Calculated properties

Formula	Symmetry	System	Theory	Remark	Result
Hg2Zn4S3Se3	P3m1	-	PBEsol	without LO-TO splitting	top zone-centre optical mode 327 cm^-1
AlIn2Se2S2	C2/m	-	MACE-MPA-0 (machine-learned potential)	-	frequency of the lowest Γ-point optical mode (negative values denote imaginary frequencies) 29.04 cm^-1
Zn2Ge2P2SbAs	#1	+2.4% biaxial strain in the (001) plane	PBEsol	-	calculated smallest valence-to-conduction band gap at the same k-point 0.196 eV
MgCd2ZnO4	Amm2	-	PBEsol	-	directionally averaged hole effective mass (harmonic mean) 0.273 m0; Hill-averaged shear modulus G_H 26.70 GPa; isotropic Young's modulus in the Voigt–Reuss–Hill (VRH) scheme 74.43 GPa; VRH Poisson's ratio 0.394; longitudinal sound speed in the polycrystalline material 5.180 km s⁻¹
InSn	Pm-3m	-	r2SCAN	-	DOS within ~0.2 eV of E_F 0.523 states/eV per atom; avg. Fermi velocity v_F 13.32 10⁵ m/s
gold silver sulfide (AuAgS4)	#13	-	r2SCAN	-	CBM effective mass 0.30 m0
CaMg2Bi2 intermetallic	#164	+1.5% biaxial strain in the (0001) plane, other dimensions held	vdW-DF3-opt2	-	E_strain 3.867 meV/atom; mean in-plane stress (negative in compression) 1.365 GPa
Sn5SSeTe3	Cm	-	r2SCAN	-	bulk modulus B 31 GPa
Mg2Hf3ZrIn6 intermetallic	#107	-	r2SCAN	-	volume 21.8 Å^3/atom
Na4H2O2BrCl	#6	-	HSE06+BSE	-	binding energy of the lowest zero-momentum exciton 0.814 eV; optical gap (lowest bright exciton) 4.076 eV; n_BSE(589 nm) 1.765
lead telluride (PbTe2)	#140	-	PBEsol	-	volume 32.1 Å^3/atom
BaCu2VS4	I222	-	HSE06	-	volume 23.1 Å^3/atom
PtIn2 intermetallic	#225	-	r²SCAN-L	-	DOS within ~0.2 eV of E_F 0.388 states/eV per atom; avg. Fermi velocity v_F 11.23 10⁵ m/s
barium strontium cadmium fluoride (BaSrCd2F8)	#8	-	r2SCAN	-	frequency of the highest optical mode at Γ in the computed cell 455.0 cm^-1
barium strontium tantalum oxide (BaSrTa4O12)	#10	-	HISS	doubtful	directionally averaged hole effective mass (harmonic mean) 1.590 m0
ScRhAgAu intermetallic	#47	-	r²SCAN-L	doubtful: it includes the strain energy of another functional's geometry	enthalpy of formation -0.53 eV per atom